Simulation summary

r2SCAN+rVV10 predicts that Ga2Te2S (Cc) has a number of electrons in occupied 4s states per Ga atom of 1.1, an occupied Ga 4s band center relative to the valence band maximum of -7.01 eV, a number of electrons in occupied 4p states per Ga atom of 1.8, a number of electrons in occupied 5s states per Te atom of 1.7, an occupied Te 5s band center relative to the valence band maximum of -10.77 eV and a number of electrons in occupied 5p states per Te atom of 4.2.